Q: What does r2SCAN give for Br$_6$In$_3$K$_2$Tl in C2?
A: The ΔE$_f$ is -1.27 eV per atom.

Q: What does LDA give for Ag$_2$HgSiTe$_4$ in Pmn2$_1$ (remark: doubtful: it includes the strain energy of another functional's geometry)?
A: The ΔE$_f$ is -0.03 eV per atom.

Task: estimate the PET-MAD-S 1.6 (machine-learned potential) result for CsSeTeY in R3m.
Answer: ΔE$_f$ -1.84 eV per atom

Task: estimate the HSE06 result for Ga$_4$InN$_4$Sb in Cm (remark: doubtful: it includes the strain energy of another functional's geometry).
Answer: ΔE$_f$ -0.08 eV per atom